Calculated properties

We ran DFT-HSE06 on trigonal RuIr6Ag3 (space group P3m1) and found that its theoretical Eg is 0.00 eV.

We ran DFT-r2SCAN on tetragonal TaNi6Cd (space group P4/mmm) (under biaxial strain of -2% in the (001) plane) and found that its average volume per atom is 12.1 Å3/atom.

When tetragonal Cs4RbAuO2Te (space group P4/mmm) (lattice parameters set to Cs4RbAuO2Se values) is calculated with DFT-PBEsol, the second-order elastic constant C33 is 56.99 GPa, the second-order elastic constant C44 is 6.10 GPa, the VRH Poisson's ratio is 0.333, the longitudinal sound speed in the polycrystalline material is 2.696 km/s, the aggregate shear-wave velocity VS is 1.351 km/s and the Debye temperature (elastic) is 137.4 K.

We ran DFT-PBEsol on tetragonal Hf4MoSi3 (space group I4/mcm) (under biaxial strain of +0.8% in the (110) plane) and found that its electronic DOS in a window of about ±0.4 eV centered on the Fermi energy is 0.555 states/eV per atom, its ΔE vs. the undeformed cell is 2.431 meV/atom and its mean biaxial stress (tension positive) is 2.813 GPa.

We ran WC on tetragonal WVO4 (space group I41md) (uniaxial strain ∥ [100]: -1.5%) and found that its electronic DOS in a window of about ±0.4 eV centered on the Fermi energy is 0.393 states/eV per atom.

When monoclinic Lu3SbO3 (space group C2/m) (lattice parameters set to Gd3SbO3 values) is calculated with HISS, the theoretical lowest direct band-gap energy E_dir is 1.220 eV.

We ran CHGNet 0.3.0 (machine-learned potential) on tetragonal ordered Mg0.4Cd0.6Te (space group I-4m2) and found that its average volume per atom is 35.5 Å3/atom.

When tetragonal CoCu3Ni4 (space group P4/mmm) is calculated with DFT-r2SCAN, the electronic DOS in a window of about ±0.2 eV centered on the Fermi energy is 0.853 states/eV per atom, the spin polarisation in the vicinity of the Fermi level is -55.54 % and the largest on-site spin moment is 1.986 Bohr magnetons.

We ran DFT-r2SCAN on rhombohedral ordered RbCu3Sn0.5Ge0.5 (space group R3m) and found that its ρ is 5.670 g cm⁻³, its nearest-neighbor distance averaged over all atoms is 2.595 Å, its lattice parameter a is 6.553 Å, its c-axis length is 17.57 Å and its average first-shell bond length around the Cu site is 2.506 Å.

We ran DFT-PBEsol on monoclinic Fe2Pt2PdMn2Ni (space group C2/m) and found that its longitudinal sound speed in the polycrystalline material is 4.799 km/s, its aggregate shear-wave velocity VS is 2.593 km/s and its Debye temperature (elastic) is 365.9 K.

When Nd2Co2Al (space group Immm) (at 10 GPa) is calculated with DFT-PBEsol, the spin polarisation in the vicinity of the Fermi level is 75.56 % and the largest on-site spin moment is 2.931 Bohr magnetons.

When trigonal InBN2 (space group P3m1) is calculated with PBEsol+SOC, the hole eff. mass (directional harmonic avg.) is 0.378 m_0.

When orthorhombic HfNiSi2 (space group Pmn21) is calculated with SevenNet-0 (machine-learned potential), the average volume per atom is 14.1 Å3/atom.

We ran PET-OMat-S+D3(BJ) (machine-learned potential) on rhombohedral Kr (space group R-3m) and found that its bulk elastic modulus is 4 GPa. Measurements on Kr (solid, Fm-3m) find a bulk modulus of 3.45 GPa (0 K).

We ran MACE-MPA-0 (machine-learned potential) on monoclinic LaCrO4 (space group C2/c) and found that its G_Hill is 39.54 GPa, its E_Hill is 106.8 GPa, its VRH Poisson's ratio is 0.350, its longitudinal sound speed in the polycrystalline material is 5.795 km/s, its aggregate shear-wave velocity VS is 2.780 km/s and its Debye temperature (elastic) is 388.1 K.

When HfZrNiCo (space group F-43m) is calculated with MACE-MPA-0 (machine-learned potential), the bulk elastic modulus is 138 GPa.

We ran DFT-PBEsol on Ag2CdGeSe3Te (space group Cm) (+1% uniaxial strain along [100]) and found that its average volume per atom is 27.0 Å3/atom.

We ran DFT (LDA) on monoclinic ordered NbSe0.75S1.25 (space group Cm) (ordered Cm structure with 50% unlike-atom pairs) and found that its electronic DOS in a window of about ±0.4 eV centered on the Fermi energy is 0.547 states/eV per atom.

When Ta2Cd (space group I4/mmm) is calculated with DFT-HSE06 (remark: doubtful: differences from other cells or methods may come from unequal k-meshes, smearings or other settings), the second-order elastic constant C11 is 171.6 GPa, the second-order elastic constant C12 is 195.9 GPa, the second-order elastic constant C13 is 105.6 GPa, the second-order elastic constant C33 is 186.7 GPa and the second-order elastic constant C44 is 114.8 GPa.

When ZrMoSe2Te2 (space group P-3m1) is calculated with v2-sregTM (remark: doubtful), the electronic DOS in a window of about ±0.2 eV centered on the Fermi energy is 0.549 states/eV per atom.

When hexagonal ordered TiP0.5Sb0.5 (space group P63/mmc) (uniaxial strain ∥ [11-20]: -1%) is calculated with MVS, the spectral reflectance at 589 nm is 43.26 %, the real part of the complex refractive index at 589 nm is 2.950, the extinction coefficient k at 589 nm is 2.279, the real part of the complex refractive index at 193 nm is 1.896 and the extinction coefficient k at 193 nm is 1.938.

When tetragonal Pb2MgSi2O7 (space group P-421m) is calculated with DFT-PBEsol, the hole eff. mass (directional harmonic avg.) is 2.612 m_0, the G_Hill is 35.13 GPa, the E_Hill is 91.69 GPa, the second-order elastic constant C11 is 125.5 GPa and the second-order elastic constant C12 is 64.45 GPa.

We ran DFT-r2SCAN on Ba3As2Sb (space group P-62m) and found that its second-order elastic constant C13 is 21.09 GPa, its second-order elastic constant C33 is 51.37 GPa, its second-order elastic constant C44 is 18.08 GPa, its VRH Poisson's ratio is 0.296, its longitudinal sound speed in the polycrystalline material is 3.350 km/s and its aggregate shear-wave velocity VS is 1.804 km/s.

When tetragonal PtCo3Al4 (space group P4/mmm) (uniaxial ε_[110] = +1.5%, ε⊥ = 0) is calculated with DFT-r2SCAN, the electronic DOS in a window of about ±0.2 eV centered on the Fermi energy is 0.311 states/eV per atom, the ΔE vs. the undeformed cell is 2.908 meV/atom and the uniaxial stress (+ tensile, − compressive) is 5.157 GPa.

We ran DFT-HSE06 on trigonal Ir2CoPdSi2 (space group P3m1) (under biaxial strain of -3% in the (0001) plane, other dimensions fixed) and found that its electronic DOS in a window of about ±0.4 eV centered on the Fermi energy is 0.278 states/eV per atom, its spin polarisation in the vicinity of the Fermi level is -12.15 % and its largest on-site spin moment is 2.144 Bohr magnetons.

When Lu2ScAlO6 (space group C2/m) (+3% uniaxial strain along [010], other dimensions held) is calculated with DFT-HSE06, the theoretical lowest direct band-gap energy E_dir is 5.415 eV and the hole eff. mass (directional harmonic avg.) is 1.254 m_0.

When In2Si2O7 (space group Fd-3m) (-1% biaxial strain in the (001) plane) is calculated with revM06, the theoretical lowest direct band-gap energy E_dir is 6.541 eV.

We ran PET-OMAD-S (machine-learned potential) on TaMo (space group C2/m) and found that its E_f is -0.15 eV per atom.

We ran DFT-HSE06 on orthorhombic Hf2Zr2CrN5 (space group Immm) (spin polarization neglected) and found that its electronic DOS in a window of about ±0.4 eV centered on the Fermi energy is 0.256 states/eV per atom.

We ran HSEsol on monoclinic HfMnAu6 (space group C2/m) and found that its average volume per atom is 17.1 Å3/atom.

We ran DFT-r2SCAN on cubic MoMnFeGa (space group F-43m) (remark: without LO-TO splitting) and found that its ω_max(Γ) is 300 cm^-1.

When hexagonal ordered PBr1.5I1.5 (space group P-6) (under 3 GPa) is calculated with HSE06+D3(BJ), the theoretical Eg is 0.00 eV.